r2SCAN+U run on LiNbO3-type MnTiO3 finished: total magnetic moment per atom = 0.0 μB per atom
r2SCAN, against HSE06's band edges run on beta-Si3N4, thallium on the silicon site (Tl_Si) finished: acceptor CTL w.r.t. VBM = 1.07 eV, depth of the defect's deepest level from the nearer band edge = 1.07 eV, photon energy ħω_max at the maximum of the defect emission band = 3.93 eV, classical energy barrier to non-radiative capture at the defect = 4.96 eV
HSE06 hybrid DFT run on In6WO12 [R-3] finished: ε_inf = 4.45, min. optical phonon freq. (Γ point) = 87 cm^-1, highest Γ-point phonon frequency including LO–TO splitting = 839 cm^-1
r2SCAN meta-GGA run on MnSeO3 [Pnma, no. 62], (0 0 1) facet finished: E_vac − E_VBM = 5.5 eV
r2SCAN meta-GGA run on D03 Ta3W, dilute Pt impurity finished: solution enthalpy ΔH_sol of platinum = -1.88 eV, enthalpy of dissolution per Pt atom at saturation = 0.10 eV, volume change per Pt solute atom = -1.9 Å³
r2SCAN meta-GGA run on Nd4Mg3Co2 [P2/m, no. 10] finished: lowest antisite pair formation energy = 0.87 eV
r2SCAN meta-GGA run on LaMgSi [Pnma, no. 62] finished: E_f = -0.6 eV per atom
DFT-LDA run on GaTi8N4 [I4/m, no. 87] finished: density ρ = 5.44 g/cc, decomposition energy (negative if stable) = 41 meV atom⁻¹, D(E_F) = 0.58 per eV per atom
PBE0 run on FeGa8Si7O28 [P1, no. 1] finished: density ρ = 4.24 g/cc, decomposition energy (negative if stable) = 77 meV atom⁻¹
the study of adsorption in HSE06 (starting from r2SCAN's structures) run on Ti6N5 [C2/m], (131) surface finished: hybrid-DFT (HSE06) adsorption energy for *H = -0.55 eV, hybrid-DFT (HSE06) adsorption energy for *Cl = -2.11 eV, E_ads(H) − E_ads(Cl) (HSE06) = 1.56 eV
r2SCAN meta-GGA run on MgZr4N5 [I4/m, no. 87], (3 1 0) facet finished: surface energy per unit area = 1.6 J m⁻²
r2SCAN meta-GGA run on W2Mo [Fmmm, no. 69] finished: total magnetic moment per atom = 0.0 μB per atom
HSE06 hybrid DFT run on CsAuTe [Pmma, no. 51] finished: calculated VBM–CBM gap = 1.8 eV
r2SCAN meta-GGA run on Na4BaTi2Si10B2O30 [P-1, no. 2], (0 1 -1) facet finished: surface energy per unit area = 1.0 J m⁻²
r2SCAN+rVV10 run on YIrCu [Pnma, no. 62], (1 1 2) facet finished: electron work function = 3.9 eV
HSE06 hybrid DFT run on Ca5Ti2N6 [C2/c] finished: calculated VBM–CBM gap = 2.8 eV
r2SCAN meta-GGA run on Sc4S5 [I4/m, no. 87], (3 1 0) facet finished: electron work function = 3.4 eV
r2SCAN meta-GGA run on Bi2O2Te [I4/mmm, no. 139] finished: equilibrium crystal shape (ECS) elongation = 1, flatness of the equilibrium crystal habit = 1.089, fraction of the Wulff shape covered by the predominant {hkl} family = 38 %, Wulff-averaged surface energy = 0.40 J m⁻², E_form (5 nm NP) = -0.890 eV per atom, sphericity Ψ of the equilibrium particle shape = 0.96
HSE06 hybrid DFT run on LiTbSe2 [R-3m] (remark: 4f levels left out) finished: calculated VBM–CBM gap = 2.3 eV
HSE06, as a correction to r2SCAN run on CaCu2O4 [I41/a, no. 88], (0 0 1) facet (remark: about 0.8 eV more on a face of like energy; a learned potential puts a cut that couldn't be used 0.13 J/m² lower) finished: HSE06 electron affinity = 4.47 eV, IP (HSE06, most stable facet) = 6.74 eV
r2SCAN meta-GGA run on CuAl2-type Cr2B, dilute P impurity finished: solution enthalpy ΔH_sol of phosphorus = -0.40 eV, enthalpy of dissolution per P atom at saturation = 0.82 eV, volume change per P solute atom = 5.9 Å³
r2SCAN+rVV10 run on MgAl2O4 spinel [Fd-3m, no. 227] (remark: with most of the surface rearranged) finished: equilibrium crystal shape (ECS) elongation = 1, flatness of the equilibrium crystal habit = 1, Wulff-averaged surface energy = 1.673 J m⁻², E_form (5 nm NP) = -3.166 eV per atom [expt.: mean surface energy = 1.8 J/m² (spinel, surface enthalpy, derived indirectly, oxide melt solution calorimetry)]
r2SCAN+rVV10 run on CdSnBr4 [C2/m] finished: density ρ = 4.86 g/cc, decomposition energy (negative if stable) = 39 meV atom⁻¹, cohesive energy of the solid = 2.69 eV per atom
r2SCAN+D4 run on LiAuI4 [P21/c] finished: shear modulus μ = 8 GPa, E = 19 GPa
r2SCAN meta-GGA run on TaV3C [Pnma, no. 62], chlorine at an interstitial site (Cl_i) (remark: with one C atom pushed out of its site) finished: lattice volume expansion due to a single chlorine interstitial = 14.4 Å³
HSE06 hybrid DFT run on Ca10Si3O12(SO4)3F2 [P-6, no. 174] finished: calculated E_g (direct) = 6.36 eV
r2SCAN meta-GGA run on Cr7RuN16 [P-6m2] finished: density ρ = 5.86 g/cc, decomposition energy (negative if stable) = 295 meV atom⁻¹, cohesive energy of the solid = 4.69 eV per atom, D(E_F) = 0.28 per eV per atom
r2SCAN meta-GGA run on weberite-type Sm3TaO7 [C2221, no. 20], (1 1 0) facet finished: surface energy per unit area = 1.2 J m⁻²
r2SCAN+rVV10 run on Y2Mg3In3 [Pmmm, no. 47] finished: calculated VBM–CBM gap = 0.0 eV
r2SCAN+rVV10 run on Li2PdGe [F-43m], (111) surface finished: surface energy per unit area = 0.9 J m⁻²
r2SCAN+rVV10 run on Ca2ScO3 [Immm, no. 71] finished: E_f = -3.2 eV per atom
r2SCAN meta-GGA run on ZrNbTe4 [C2/m, no. 12] finished: atomic volume = 30 Å3/atom